At the r2SCAN+rVV10 level, Li2TlCa4InO8 in P4mm shows a ρ_calc of 5.07 g/cm^3, a formation energy with respect to competing phases of 85 meV atom⁻¹ and an E_coh per atom of 4.88 eV per atom.
Measurements on Sn3N4 (Fd-3m) find a density of 7.42 g/cm³ (γ, spinel). According to DFT (r2SCAN), spinel Sn3N4 has a ρ_calc of 7.41 g/cm^3, a formation energy with respect to competing phases of 96 meV atom⁻¹ and an E_coh per atom of 4.02 eV per atom.
At the hybrid DFT (HSE06) level, YWN3 in C2/c shows a calculated band gap of 3.4 eV.
According to hybrid DFT (HSE06), GaGeH3CO3 in P-1 has a calculated direct gap Eg^dir of 5.29 eV.